Within HSE06@PBE, the (11-20) surface of BiNaSSe [#160] (4.1 Å thick) is found to have a calculated smallest direct gap of 3.060 eV.

The (100) surface of tetragonal rutile SnO2 (9.5 Å thick) was studied in LDA (remark: doubtful: it includes the strain energy of another functional's geometry), where its surface energy equals 1.58 J/m².

Within PET-OMAD-S (machine-learned potential), PbCdSeTe [R3m] is found to have an elastic constant C44 of 25.43 GPa and a Poisson's ratio (Hill average) of 0.314.

A 2D slab of MoSeS [#12] (2-layer) was studied in optB86b-vdW, where its ionization energy equals 5.37 eV.

RuO2 [#205] was studied in PBEsol, where its density of states within about 0.4 eV of the Fermi level equals 0.492 states/eV per atom.

In experiments on TiO2 (rutile, P42/mnm), the mean surface energy is 2.2 J/m² (anhydrous surface). The (100) surface of α-PbO2-type TiO2 (9.2 Å thick) was studied in PBE, where its surface energy equals 1.08 J/m².

Within PBE, a neutral Si vacancy defect (next to 2 C) in Si2C [#44] (30 atoms per supercell) is found to have a density of states within about 0.4 eV of the Fermi level of 0.038 states/eV per atom.

As measured, undoped GaP (zincblende, F-43m) has a band gap of 2.25 eV (indirect). A neutral Ga vacancy defect in GaP (32 atoms per supercell) was studied in r2SCAN (remark: doubtful: the moment doesn't fit the electron count, so bands are partly filled on this k-mesh), where its calculated widest gap near the Fermi level equals 1.478 eV and its calculated gap between filled and empty levels equals 0.000 eV.

Within r2SCAN, La4Ag8Mg3In [Pm-3m] is found to have a volume of 23.6 Å³ per atom.

Within PBE+D3(BJ), a Bi-for-W substitution (site 2 of 2) in MoW2TaSe8 [#156] (12.5% Bi substitution) is found to have a density of states within about 0.4 eV of the Fermi level of 0.315 states/eV per atom.

Within HSE06, GaScIn2O6 [#146] is found to have a calculated widest gap near the Fermi level of 4.039 eV and a calculated gap between filled and empty levels of 4.039 eV.

The (11-20) surface of MoHfN2 [#187] (6.0 Å thick) was studied in PBEsol, where its mean distance to the nearest neighbour equals 2.063 Å, its distance between the film's outermost nuclei equals 4.523 Å and its shortest distance between two atoms equals 1.995 Å.

Within LDA, the (110) surface of NiFe3B2 [#42] (7.0 Å thick) is found to have a density of states within about 0.2 eV of the Fermi level of 0.869 states/eV per atom, a spin polarisation near the Fermi level of -25.82 % and a largest spin moment on one atom of 2.340 μB.

SrCaHfRuO6 [I-4] was studied in PBEsol, where its formation energy equals -2.66 eV per atom.

ZnHg2CdS4 [#8] was studied in MACE-MPA-0 (machine-learned potential), where its volume equals 25.0 Å³ per atom.

S substituting for N (next to 1 Nb and 5 Ti) in ZrTi3NbN5 [I4mm] (20% S) was studied in rev-vdW-DF2, where its density of states within about 0.4 eV of the Fermi level equals 0.420 states/eV per atom.

A neutral Li vacancy defect in a sheet of LiOH (24 atoms per supercell) was studied in WC, where its work function equals 5.10 eV.

Within PBEsol, a neutral S vacancy in CsLiSO4 [P63] (28-atom cell, from the pure elements) (remark: doubtful: it includes the strain energy of another functional's geometry) is found to have a formation energy of 14.26 eV.

Within PBEsol, a Ni-for-Co substitution in Al3Co3NbTi [#166] (1 in every 12 substituted) is found to have a density of states within about 0.4 eV of the Fermi level of 0.738 states/eV per atom, a spin polarisation near the Fermi level of -0.36 % and a largest spin moment on one atom of 0.189 μB.

Within r2SCAN, a neutral S vacancy defect (site 3 of 3) in Hg4CdS5 [#119] (30-atom cell, chemical potentials of the pure elements) (remark: doubtful: it includes the strain energy of another functional's geometry) is found to have a formation energy of 1.74 eV.

NbVSe4 [#187] was studied in PBE+D3(BJ), where its lattice constant a equals 3.371 Å and its lattice constant c equals 11.98 Å.

Li3PSe4 [I-42m] was studied in PBE, where its lowest optical phonon at the zone centre (negative if imaginary) equals 50.86 cm⁻¹.

Within PBEsol, a B-for-Si substitution in TiSiO4 [#5] (1 in every 6 substituted) is found to have a lattice constant a of 5.519 Å, a lattice constant b of 9.477 Å, a lattice constant c of 8.924 Å, a mean distance from the doped site to its 4 nearest neighbours of 1.453 Å and a change in volume per atom of -5.136 %.

The (110) surface of NiNbSi [#216] (4.0 Å thick) was studied in r2SCAN (remark: doubtful: it includes the strain energy of another functional's geometry), where its surface energy equals 2.13 J/m².